First-principles data

crystal	space group	case	functional	remark	result
W	Im-3m	H interstitial at the (112) CTB	r2SCAN	not checked against measurements	E_seg at the most favorable fault site, negative for attraction to the fault -0.605 eV
SiC	P6_3mc	substitutional N on the Si site at the (5,3) triple Shockley stacking fault on the (0001) plane, 4H, Zhdanov sequence towards the Si face, q = +1	PBEsol on rescaled r2SCAN geometries (VASP)	not checked against measurements; uncertain by about 0.01 eV from the potential step across the fault	energy change on moving the guest from a bulk cubic site on its lower-energy side of the polar fault to the site nearest the fault plane (negative if bound) 0.190 eV; energy change on moving the guest from a bulk cubic site on its lower-energy side of the polar fault to the lowest-energy site near the fault (negative if bound) 0.114 eV